First-principles data

With MACE-MPA-0+D3(BJ) (machine-learned potential), we obtain for Ag2ZnGeS2Se2 (Fmm2, No. 42) a V/N of 22.9 Å^3/atom.

With PBEsol, we obtain for calcium bismuth thallium sulfide (Ca2BiTlS5) (Cmc2_1, No. 36) (at 6 GPa) a V/N of 20.9 Å^3/atom.